{"formula": "wurtzite GaP", "sg": "P63mc", "case": "Se substituting for Ga, 4.17% Se", "xc": "revPBE0", "total magnetic moment per cell [μ_B]": 1, "largest on-site spin moment [μ_B]": 0.224}
{"formula": "CdHg2SeO6", "sg": "P-1", "case": "Cl substituting for O (site 1 of 6), 1 in 24", "xc": "r²SCAN", "total magnetic moment per cell [μ_B]": 1, "largest on-site spin moment [μ_B]": 0.218}
{"formula": "zircon (ZrSiO4)", "case": "Mo_Zr, site fraction 1/6", "xc": "BEEF-vdW", "total magnetic moment per cell [μ_B]": 1.999, "largest on-site spin moment [μ_B]": 1.671}
{"formula": "MnBaP2O7", "sg": "P-1", "case": "neutral P_Mn, 44-atom supercell", "xc": "r2SCAN+rVV10", "total magnetic moment per cell [μ_B]": 16, "largest on-site spin moment [μ_B]": 4.375}
{"formula": "K2Ca2SbBi", "sg": "P4mm", "case": "Ge substituting for Bi, 1 in 4", "xc": "optB88-vdW", "total magnetic moment per cell [μ_B]": 1, "largest on-site spin moment [μ_B]": 0.555}
{"formula": "pyrochlore Sn2Gd2O7", "case": "P_O (next to 4 Gd), site fraction 1/28", "xc": "r²SCAN", "total magnetic moment per cell [μ_B]": 57, "largest on-site spin moment [μ_B]": 6.911}
{"formula": "Hg2Cd4Se3Te3", "sg": "P3m1", "case": "Au_Hg (next to 1 Se and 3 Te), site fraction 1/6", "xc": "r2SCAN+rVV10", "remark": "doubtful: the moment doesn't fit the electron count, so bands are partly filled on this k-mesh", "total magnetic moment per cell [μ_B]": 0.556, "largest on-site spin moment [μ_B]": 0.078}
{"formula": "La2Ti2SiO9", "sg": "C2/m", "case": "Ce substituting for La (19-fold site), 1 in 4", "xc": "PBEsol", "total magnetic moment per cell [μ_B]": 0.987, "largest on-site spin moment [μ_B]": 0.716}